DFT results

compound & symmetry & case & functional & remark & result \\
\hline
YScAl$_{2}$N$_{4}$ & I$\bar{4}$m2 & - & MACE-MPA-0+D3(BJ) (machine-learned potential) & - & highest Gamma-point phonon wavenumber of the calculated cell 656.6 cm-1 \\
Ti$_{4}$C$_{3}$N & R$\bar{3}$m & (11$\bar{2}$0)-oriented surface, 4.5 Å thick film & r²SCAN & doubtful: it includes the strain energy of another functional's geometry & surface formation energy 3.86 J/m2 \\
Pd$_{2}$CeSi$_{2}$ & I4/mmm & -1.6% biaxial strain in the (001) plane & r²SCAN & - & density of states N(E) averaged over approximately E$_{F}$ ± 0.4 eV 1.276 states/eV per atom \\
TiNbSi$_{2}$ & Immm & (1 0 0)-oriented surface, 7.1 Å thick film & PBE & - & surface formation energy 1.89 J/m2 \\
titanium orthosilicate & C2/m & (1 0 0)-oriented surface, 8.9 Å thick film & PBE & doubtful: it includes the strain energy of another functional's geometry & surface formation energy 0.81 J/m2 \\
HfCoGa & P$\bar{6}$2m & (10$\bar{1}$0)-oriented surface, 6.0 Å thick film & LDA & - & density of states N(E) averaged over approximately E$_{F}$ ± 0.2 eV 1.006 states/eV per atom \\
MgZnO2 & Cm & (010) surface, 8.2 Å film & PBE & doubtful: it includes the strain energy of another functional's geometry & surface formation energy 1.16 J/m2 \\
NbWSe2S2 & P3m1 & neutral Nb vacancy, 24-atom cell & PBE & - & density of states N(E) averaged over approximately E$_{F}$ ± 0.4 eV 0.256 states/eV per atom \\
Hf2NbTi2C5 & Imm2 & (010) surface, 6.7 Å film & r²SCAN & doubtful: it includes the strain energy of another functional's geometry & surface formation energy 1.70 J/m2 \\
SnPtS$_{4}$ & C2/m & nanosheet, 3 layers thick & rSCAN & - & E$_{vac}$ − E$_{VBM}$ 6.34 eV \\
ordered Hf$_{0.75}$Zr$_{0.25}$O$_{2}$ & Pmm2 & neutral O vacancy (VO) (site 5 of 6), 24 atoms per supercell, pure elements as reference & WC & doubtful: it includes the strain energy of another functional's geometry & formation enthalpy 6.48 eV \\
SnGeSTe & R3m & (11$\bar{2}$0)-oriented surface, 4.1 Å thick film & HSE06@PBE & - & electron affinity 3.62 eV \\
AgCuF$_{4}$ & P2$_{1}$/c & - & PET-MAD-S 1.6 (machine-learned potential) & - & lowest zone-centre optic mode frequency (negative when imaginary) -34.83 cm-1 \\
Be$_{3}$ZnS$_{2}$Se$_{2}$ & R3m & (11$\bar{2}$0)-oriented surface, 3.6 Å thick film & HSE06 & - & E$_{vac}$ − E$_{VBM}$ 7.08 eV \\
ZnSnO3 & R32 & - & MACE-MPA-0 (machine-learned potential) & - & bulk elastic modulus 157 GPa \\
tin ditelluride & - & nanosheet & PBE & - & density of states N(E) averaged over approximately E$_{F}$ ± 0.4 eV 0.489 states/eV per atom \\